First-principles data

Sr2Au4ZnGe3 (space group P-4m2), neutral Au vacancy (site 2 of 3), 30-atom cell by HSE06 => near-Fermi-level density of states (DOS, window half-width ≈ 0.4 eV) 0.357 states/eV per atom
Cu2Cr3AsS8 (space group R-3m), neutral arsenic-on-chromium antisite (AsCr), 28-atom cell by r2SCAN => near-Fermi-level density of states (DOS, window half-width ≈ 0.4 eV) 0.260 states/eV per atom, spin polarization around the Fermi energy 8.79 %, total spin moment ms of the cell 12.61 μB, maximum local spin moment 2.788 μB
Y2Pd6PS7 (space group Cm), close pair by r2SCAN => near-Fermi-level density of states (DOS, window half-width ≈ 0.4 eV) 0.240 states/eV per atom
ZrTa5Al2C4 (space group P-3m1), V substituting for Ta (site 3 of 3), 1 in 20 by optPBE-vdW => near-Fermi-level density of states (DOS, window half-width ≈ 0.4 eV) 0.302 states/eV per atom
ordered Sn0.5Ge0.5InP2 (space group Fmm2), neutral germanium monovacancy (VGe), 32-atom cell by PBEsol => near-Fermi-level density of states (DOS, window half-width ≈ 0.4 eV) 0.167 states/eV per atom
BaCuSn (space group P-6m2), neutral Ba vacancy, 24-atom cell by HSE06 => near-Fermi-level density of states (DOS, window half-width ≈ 0.4 eV) 0.592 states/eV per atom
Au2CuGa2 (space group Fmm2) by BEEF-vdW => near-Fermi-level density of states (DOS, window half-width ≈ 0.4 eV) 0.301 states/eV per atom
Cr3OsS4 (space group P-1) by r2SCAN+rVV10 => near-Fermi-level density of states (DOS, window half-width ≈ 0.4 eV) 0.490 states/eV per atom
MnFe3Co (space group I4mm), neutral iron monovacancy (VFe) (next to 4 Co and 4 Fe), 25-atom cell by LDA => near-Fermi-level density of states (DOS, window half-width ≈ 0.4 eV) 1.266 states/eV per atom, spin polarization around the Fermi energy 8.84 %, total spin moment ms of the cell 42.5 μB, maximum local spin moment 2.392 μB
CrMn2Si (space group P4/mmm) by TPSS => near-Fermi-level density of states (DOS, window half-width ≈ 0.4 eV) 0.730 states/eV per atom
Ag5Cu (space group P-3m1), copper-site lithium (LiCu), 1 in 4 by HSE06 => near-Fermi-level density of states (DOS, window half-width ≈ 0.4 eV) 0.214 states/eV per atom
NiAg2CuO4 (space group P2/m) by PBEsol => near-Fermi-level density of states (DOS, window half-width ≈ 0.4 eV) 0.550 states/eV per atom, spin polarization around the Fermi energy -11.62 %, maximum local spin moment 0.468 μB
Hf3Cu (space group P4/mmm) by PBEsol => near-Fermi-level density of states (DOS, window half-width ≈ 0.4 eV) 0.869 states/eV per atom
Co2FeAl (space group Fm-3m), Cu substituting for Al, 1 in 8 by PBEsol => near-Fermi-level density of states (DOS, window half-width ≈ 0.4 eV) 0.470 states/eV per atom, spin polarization around the Fermi energy -1.07 %, total spin moment ms of the cell 38.17 μB, maximum local spin moment 2.709 μB
Pd2Ag7 (space group P-62m), neutral palladium monovacancy (VPd), 27-atom cell by mBEEF => near-Fermi-level density of states (DOS, window half-width ≈ 0.4 eV) 0.285 states/eV per atom
L12 TaIr3 by r2SCAN => near-Fermi-level density of states (DOS, window half-width ≈ 0.4 eV) 0.352 states/eV per atom
Y5ScSb6 (space group C2/m), antimony-site tin (SnSb) (site 2 of 2), 1 in 18 by r2SCAN => near-Fermi-level density of states (DOS, window half-width ≈ 0.4 eV) 0.172 states/eV per atom
Nb5Si3 (pentaniobium trisilicide) (space group Fmmm) by r2SCAN => near-Fermi-level density of states (DOS, window half-width ≈ 0.4 eV) 0.385 states/eV per atom
YRhAu2 (space group P4/mmm), neutral Au vacancy, 32-atom cell by HSE06 => near-Fermi-level density of states (DOS, window half-width ≈ 0.4 eV) 0.125 states/eV per atom
Ba4Sn2Bi5 (space group P-1), neutral oxygen at an interstitial site (O_i), 33-atom cell by HSE06 => near-Fermi-level density of states (DOS, window half-width ≈ 0.4 eV) 0.382 states/eV per atom
Ta4Ru (space group C2/m) by r2SCAN+D3(BJ) => near-Fermi-level density of states (DOS, window half-width ≈ 0.4 eV) 0.633 states/eV per atom
CaYS2 (space group P63/mmc), Zr substituting for Ca, 1 in 8 by HISS (remark: doubtful: the average over energy may be far from the value at the Fermi level itself, and can even change the other way) => near-Fermi-level density of states (DOS, window half-width ≈ 0.4 eV) 0.296 states/eV per atom
SrAgCuGe2 (space group I-4m2), neutral Ag interstitial, 25-atom cell by optB86b-vdW => near-Fermi-level density of states (DOS, window half-width ≈ 0.4 eV) 0.309 states/eV per atom
Si5C3 (space group P3m1) by TASK => near-Fermi-level density of states (DOS, window half-width ≈ 0.4 eV) 0.168 states/eV per atom
MnIrPt2 (space group P4/mmm), iridium-site copper (CuIr), 1 in 8 by r2SCAN => near-Fermi-level density of states (DOS, window half-width ≈ 0.4 eV) 0.728 states/eV per atom, spin polarization around the Fermi energy 2.39 %, total spin moment ms of the cell 0.290 μB, maximum local spin moment 3.882 μB
V4CrMn (space group P4/mmm) by MS-B86bl => near-Fermi-level density of states (DOS, window half-width ≈ 0.4 eV) 0.875 states/eV per atom
Ag9Zn2Ga (space group P4/mmm) by BEEF-vdW => near-Fermi-level density of states (DOS, window half-width ≈ 0.4 eV) 0.298 states/eV per atom
1T-niobium disulfide (space group P-3m1), niobium-site zinc (ZnNb), 11.1% Zn by LDA => near-Fermi-level density of states (DOS, window half-width ≈ 0.4 eV) 0.448 states/eV per atom
K3N (space group P63/mcm), S substituting for N, 1 in 6 by vdW-DF2 => near-Fermi-level density of states (DOS, window half-width ≈ 0.4 eV) 0.799 states/eV per atom
rutile-type ruthenium(IV) oxide, ruthenium-site zirconium (ZrRu), 25% Zr by rev-vdW-DF2 => near-Fermi-level density of states (DOS, window half-width ≈ 0.4 eV) 0.645 states/eV per atom
NbW4S8Se2 (space group Cm), neutral sulfur monovacancy (VS) (site 1 of 8), 30-atom cell by rVV10 => near-Fermi-level density of states (DOS, window half-width ≈ 0.4 eV) 0.327 states/eV per atom
LaAg4Sn (space group F-43m), tin-site lead (PbSn), 12.5% Pb by r2SCAN => near-Fermi-level density of states (DOS, window half-width ≈ 0.4 eV) 0.498 states/eV per atom